{"compound": "MnMoO6Sr2", "space_group": "No. 15", "method": "r2SCAN+U", "mean local plus induced spin moment per Mn atom [μB]": 5}
{"compound": "CrMn2Co", "space_group": "Fm-3m", "method": "r²SCAN", "volume-specific absorption cross-section σ_abs/V of a small sphere in H₂O (400–700 nm) [μm²/μm³]": 8.4, "volume-specific absorption cross-section σ_abs/V of a small sphere in H₂O (700–1350 nm) [μm²/μm³]": 3.7}
{"compound": "Sb4Sc5Te", "space_group": "No. 71", "method": "r2SCAN+rVV10", "remark": "metallic, and in good metals electrons carry most of the heat", "ratio of bulk modulus to shear modulus": 1.64, "compressional wave velocity [km s⁻¹]": 4.86, "transverse speed of sound [km s⁻¹]": 2.82, "Debye sound velocity vD [km s⁻¹]": 3.12, "TD [K]": 318, "κ_min [W/m·K]": 0.68}
{"compound": "La2MoO12Te3", "space_group": "No. 62", "method": "r²SCAN", "elastic constant C11 [GPa]": 81.0, "elastic constant C12 [GPa]": 40.6, "elastic constant C13 [GPa]": 38.2, "elastic constant C22 [GPa]": 114, "elastic constant C23 [GPa]": 31.0, "elastic constant C33 [GPa]": 69.1}
{"compound": "GaLa2Sn", "space_group": "No. 38", "method": "r²SCAN", "DOS at the Fermi level [per eV per atom]": 0.45}
{"compound": "AuO6Yb3", "space_group": "No. 2", "method": "r2SCAN shifted to the HSE06 gap", "photon energy hν at the 1 per micron onset of direct absorption [eV]": 3.55, "theoretical onset energy in excess of the band gap Eg [eV]": 0.02, "photon energy hν at the 10 per micron onset of direct absorption [eV]": 4.01, "direct contribution to the absorption coefficient at 589 nm [per μm]": 0.00, "ideal solar cell efficiency for a 0.5 μm thick absorber with direct absorption only [%]": 1.0}
{"compound": "La5Ru2", "space_group": "No. 15", "method": "r²SCAN", "elastic constant C11 [GPa]": 56.6, "elastic constant C12 [GPa]": 30.4, "elastic constant C13 [GPa]": 25.9, "elastic constant C22 [GPa]": 59.7, "elastic constant C23 [GPa]": 32.4, "elastic constant C33 [GPa]": 68.3}
{"compound": "C14H28MnN6O4S2", "space_group": "P-1", "method": "r2SCAN+rVV10", "elastic constant C24 [GPa]": -0.3, "elastic constant C25 [GPa]": -0.3, "elastic constant C26 [GPa]": 2.2, "elastic constant C34 [GPa]": -3.2, "elastic constant C35 [GPa]": 4.1, "elastic constant C36 [GPa]": -1.1}
{"compound": "Ac2GaSi", "space_group": "No. 11", "method": "r²SCAN", "magnetization M [μB/atom]": 0.0}
{"compound": "Sr2PdAgAl4", "space_group": "Amm2", "method": "r²SCAN", "Vzz(Pd) [×10²¹ V/m²]": 6.55, "Pd quadrupolar asymmetry parameter ηQ": 0.64, "size of the Pd NMR quadrupolar coupling CQ [MHz]": 105, "highest zero-field quadrupole resonance frequency of the Pd nuclei [MHz]": 29.4, "Vzz(Ag) [×10²¹ V/m²]": 6.86, "Ag quadrupolar asymmetry parameter ηQ": 0.31}
{"compound": "CoCu2F6", "space_group": "No. 9", "method": "r2SCAN+U", "theoretical bandgap energy [eV]": 1.4}
{"compound": "Cl6CuRb2Rh", "space_group": "No. 225", "method": "r²SCAN", "elastic constant C11 [GPa]": 56.7, "elastic constant C12 [GPa]": 38.0, "elastic constant C44 [GPa]": 22.7}
{"compound": "CCo2GeSc", "space_group": "No. 63", "method": "r²SCAN", "size of the Co NMR quadrupolar coupling CQ [MHz]": 45.6, "highest zero-field quadrupole resonance frequency of the Co nuclei [MHz]": 9.76, "Vzz(Ge) [×10²¹ V/m²]": 7.04, "Ge quadrupolar asymmetry parameter ηQ": 0.28, "size of the Ge NMR quadrupolar coupling CQ [MHz]": 33.4, "highest zero-field quadrupole resonance frequency of the Ge nuclei [MHz]": 5.52}
{"compound": "Sc2Si", "space_group": "No. 129", "method": "r²SCAN", "average volume per atom [Å3/atom]": 20}
{"compound": "Ca3Si2N2", "space_group": "P21/m", "method": "r²SCAN", "compression modulus [GPa]": 68}
{"compound": "La2P2Y", "space_group": "No. 127", "method": "r2SCAN+rVV10", "magnetization [T]": 0.043, "spin polarization P at the Fermi energy [%]": 25}